formula, space group, functional, remark, result
RuAgZn2, Fm-3m, PBEsol, -, "single-crystal elastic constant C44 97.34 GPa; directionally averaged bare plasma frequency 4.856 eV; product of resistivity and electron mean free path, averaged over directions 14.70 10⁻¹⁶ Ω m²; Voigt-Reuss-Hill Poisson ratio ν_VRH 0.331; isotropic aggregate V_P 4.955 km s⁻¹; S-wave velocity of the polycrystalline material 2.489 km s⁻¹"
Be3Cd3Se2Te4, "P3m1, No. 156", PET-MAD-S 1.6 (machine-learned potential), -, single-crystal elastic constant C44 15.10 GPa; Voigt-Reuss-Hill Poisson ratio ν_VRH 0.334; isotropic aggregate V_P 3.607 km s⁻¹; S-wave velocity of the polycrystalline material 1.800 km s⁻¹; θ_D from elastic constants 201.1 K
AgHg2InTe4, "I-42m, No. 121", PET-OMat-S+D3(BJ) (machine-learned potential), -, single-crystal elastic constant C44 19.46 GPa; Voigt-Reuss-Hill Poisson ratio ν_VRH 0.355; isotropic aggregate V_P 2.925 km s⁻¹; S-wave velocity of the polycrystalline material 1.385 km s⁻¹; θ_D from elastic constants 142.8 K
HgZn5Se6, "P3m1, No. 156", Stillinger-Weber (force field), -, single-crystal elastic constant C44 22.00 GPa; Voigt-Reuss-Hill Poisson ratio ν_VRH 0.317; isotropic aggregate V_P 4.045 km s⁻¹; S-wave velocity of the polycrystalline material 2.092 km s⁻¹; θ_D from elastic constants 243.1 K
Y2GeS, R-3m, PET-OMat-S (machine-learned potential), -, single-crystal elastic constant C44 57.59 GPa; Voigt-Reuss-Hill Poisson ratio ν_VRH 0.268; isotropic aggregate V_P 4.925 km s⁻¹; S-wave velocity of the polycrystalline material 2.774 km s⁻¹; θ_D from elastic constants 320.6 K
InGaBi2, P3m1, PET-OMAD-S (machine-learned potential), -, single-crystal elastic constant C44 12.77 GPa; Voigt-Reuss-Hill Poisson ratio ν_VRH 0.323; isotropic aggregate V_P 2.780 km s⁻¹; S-wave velocity of the polycrystalline material 1.421 km s⁻¹; θ_D from elastic constants 145.2 K
Sr2Pd3Ge, R-3m, MACE-MPA-0 (machine-learned potential), -, single-crystal elastic constant C44 17.69 GPa; Voigt-Reuss-Hill Poisson ratio ν_VRH 0.323; isotropic aggregate V_P 3.751 km s⁻¹; S-wave velocity of the polycrystalline material 1.919 km s⁻¹; θ_D from elastic constants 233.5 K
BaPtZn2, "R-3m, No. 166", MACE-MPA-0 (machine-learned potential), -, single-crystal elastic constant C44 10.45 GPa; Voigt-Reuss-Hill Poisson ratio ν_VRH 0.361; isotropic aggregate V_P 2.971 km s⁻¹; S-wave velocity of the polycrystalline material 1.384 km s⁻¹; θ_D from elastic constants 159.2 K
PtAlSi, "P4/nmm, No. 129", SevenNet-0 (machine-learned potential), -, single-crystal elastic constant C44 30.17 GPa; Voigt-Reuss-Hill Poisson ratio ν_VRH 0.415; isotropic aggregate V_P 4.739 km s⁻¹; S-wave velocity of the polycrystalline material 1.802 km s⁻¹; θ_D from elastic constants 238.0 K
Sr4GeSe5, "I4, No. 79", PET-OMAD-S (machine-learned potential), -, single-crystal elastic constant C44 15.48 GPa; Voigt-Reuss-Hill Poisson ratio ν_VRH 0.255; isotropic aggregate V_P 4.000 km s⁻¹; S-wave velocity of the polycrystalline material 2.294 km s⁻¹; θ_D from elastic constants 248.1 K
AgY4Ga3, "P4/mmm, No. 123", PET-OMat-S (machine-learned potential), -, single-crystal elastic constant C44 47.66 GPa; Voigt-Reuss-Hill Poisson ratio ν_VRH 0.315; isotropic aggregate V_P 4.066 km s⁻¹; S-wave velocity of the polycrystalline material 2.113 km s⁻¹; θ_D from elastic constants 246.5 K
KNaSrSn, F-43m, PBEsol, -, single-crystal elastic constant C44 15.80 GPa; Voigt-Reuss-Hill Poisson ratio ν_VRH 0.228; isotropic aggregate V_P 3.317 km s⁻¹; S-wave velocity of the polycrystalline material 1.969 km s⁻¹; θ_D from elastic constants 203.8 K
YCuNiP2, "I-4m2, No. 119", PET-OMat-S (machine-learned potential), doubtful: the cell is unstable against strain in DFT, single-crystal elastic constant C44 46.00 GPa; Voigt-Reuss-Hill Poisson ratio ν_VRH 0.321; isotropic aggregate V_P 5.495 km s⁻¹; S-wave velocity of the polycrystalline material 2.822 km s⁻¹; θ_D from elastic constants 384.8 K
Sc5In, "P-62m, No. 189", PET-OMat-S (machine-learned potential), -, single-crystal elastic constant C44 32.21 GPa; Voigt-Reuss-Hill Poisson ratio ν_VRH 0.304; isotropic aggregate V_P 4.761 km s⁻¹; S-wave velocity of the polycrystalline material 2.528 km s⁻¹; θ_D from elastic constants 291.8 K
La2YGa, "P4/mmm, No. 123", PET-OMAD-S (machine-learned potential), -, single-crystal elastic constant C44 25.56 GPa; Voigt-Reuss-Hill Poisson ratio ν_VRH 0.273; isotropic aggregate V_P 3.455 km s⁻¹; S-wave velocity of the polycrystalline material 1.930 km s⁻¹; θ_D from elastic constants 212.9 K
Hf4CN3, "P-3m1, No. 164", PET-OMat-S (machine-learned potential), -, single-crystal elastic constant C44 111.1 GPa; Voigt-Reuss-Hill Poisson ratio ν_VRH 0.243; isotropic aggregate V_P 5.625 km s⁻¹; S-wave velocity of the polycrystalline material 3.279 km s⁻¹; θ_D from elastic constants 473.5 K
HfPtGa, P-6m2, PET-OMat-S (machine-learned potential), -, single-crystal elastic constant C44 47.72 GPa; highest phonon frequency at q = 0 for the cell used in the calculation 232.7 1/cm; Voigt-Reuss-Hill Poisson ratio ν_VRH 0.346; isotropic aggregate V_P 3.716 km s⁻¹; S-wave velocity of the polycrystalline material 1.803 km s⁻¹; θ_D from elastic constants 232.7 K
ZrW2O8, P-3m1, rVV10, doubtful: it relaxed to a cell whose proportions differ from the given one's by over 8%, single-crystal elastic constant C44 -7.44 GPa
Be4Mg3Se2Te5, "R3m, No. 160", PET-MAD-S 1.6+D3(BJ) (machine-learned potential), -, single-crystal elastic constant C44 17.65 GPa; Voigt-Reuss-Hill Poisson ratio ν_VRH 0.288; isotropic aggregate V_P 4.319 km s⁻¹; S-wave velocity of the polycrystalline material 2.355 km s⁻¹; θ_D from elastic constants 268.2 K
TaSbO5, "P4/nmm, No. 129", MACE-MPA-0 (machine-learned potential), -, single-crystal elastic constant C44 42.37 GPa; Voigt-Reuss-Hill Poisson ratio ν_VRH 0.343; isotropic aggregate V_P 5.280 km s⁻¹; S-wave velocity of the polycrystalline material 2.584 km s⁻¹; θ_D from elastic constants 354.0 K
TiNbRu2, P4/mmm, PET-OMAD-S (machine-learned potential), -, single-crystal elastic constant C44 78.08 GPa; Voigt-Reuss-Hill Poisson ratio ν_VRH 0.361; isotropic aggregate V_P 5.752 km s⁻¹; S-wave velocity of the polycrystalline material 2.684 km s⁻¹; θ_D from elastic constants 366.1 K
Pb2SbI, "R-3m, No. 166", PBEsol, -, single-crystal elastic constant C44 26.86 GPa; Voigt-Reuss-Hill Poisson ratio ν_VRH 0.283; isotropic aggregate V_P 2.754 km s⁻¹; S-wave velocity of the polycrystalline material 1.514 km s⁻¹; θ_D from elastic constants 154.0 K
Ca2Rh, Fm-3m, PBEsol, -, single-crystal elastic constant C44 7.79 GPa; Voigt-Reuss-Hill Poisson ratio ν_VRH 0.339; isotropic aggregate V_P 4.122 km s⁻¹; S-wave velocity of the polycrystalline material 2.037 km s⁻¹; θ_D from elastic constants 228.6 K
Mg3BeN2O, P4/mmm, SevenNet-0 (machine-learned potential), -, single-crystal elastic constant C44 38.40 GPa; Voigt-Reuss-Hill Poisson ratio ν_VRH 0.297; isotropic aggregate V_P 8.619 km s⁻¹; S-wave velocity of the polycrystalline material 4.631 km s⁻¹; θ_D from elastic constants 704.7 K
LiZnP, "P6_3mc, No. 186", PET-OMAD-S (machine-learned potential), -, single-crystal elastic constant C44 44.71 GPa; Voigt-Reuss-Hill Poisson ratio ν_VRH 0.238; isotropic aggregate V_P 5.700 km s⁻¹; S-wave velocity of the polycrystalline material 3.344 km s⁻¹; θ_D from elastic constants 450.9 K
Sc2O2S, "P-3m1, No. 164", MACE-MPA-0+D3(BJ) (machine-learned potential), -, single-crystal elastic constant C44 84.41 GPa; Voigt-Reuss-Hill Poisson ratio ν_VRH 0.261; isotropic aggregate V_P 7.719 km s⁻¹; S-wave velocity of the polycrystalline material 4.389 km s⁻¹; θ_D from elastic constants 611.4 K
SnSi5, "P3m1, No. 156", PBEsol, -, "single-crystal elastic constant C44 43.55 GPa; Voigt-Reuss-Hill Poisson ratio ν_VRH 0.256; hardness (Vickers, empirical estimate) 6.938 GPa; isotropic aggregate V_P 6.583 km s⁻¹; S-wave velocity of the polycrystalline material 3.769 km s⁻¹; θ_D from elastic constants 443.7 K"
RbIBr2, P63/mmc, LDA, -, single-crystal elastic constant C44 -1.15 GPa
ScTiPtGa, "P4mm, No. 99", MACE-MPA-0 (machine-learned potential), -, single-crystal elastic constant C44 60.05 GPa; Voigt-Reuss-Hill Poisson ratio ν_VRH 0.336; isotropic aggregate V_P 4.329 km s⁻¹; S-wave velocity of the polycrystalline material 2.153 km s⁻¹; θ_D from elastic constants 279.4 K
Mn2RuC6P6, "P-31m, No. 162", HSE06, not the ground state, single-crystal elastic constant C44 6.28 GPa; largest single-site spin moment (m_max) 4.499 μB; Voigt-Reuss-Hill Poisson ratio ν_VRH 0.368; isotropic aggregate V_P 3.499 km s⁻¹; S-wave velocity of the polycrystalline material 1.601 km s⁻¹; θ_D from elastic constants 195.3 K
Hg3Zn2S4Te, "R3m, No. 160", PET-MAD-S 1.6 (machine-learned potential), -, single-crystal elastic constant C44 14.94 GPa; Voigt-Reuss-Hill Poisson ratio ν_VRH 0.358; isotropic aggregate V_P 3.487 km s⁻¹; S-wave velocity of the polycrystalline material 1.639 km s⁻¹; θ_D from elastic constants 187.4 K
MgCd6Se6Te, "R3m, No. 160", PET-OMat-S+D3(BJ) (machine-learned potential), -, single-crystal elastic constant C44 11.44 GPa; Voigt-Reuss-Hill Poisson ratio ν_VRH 0.372; isotropic aggregate V_P 3.519 km s⁻¹; S-wave velocity of the polycrystalline material 1.589 km s⁻¹; θ_D from elastic constants 173.2 K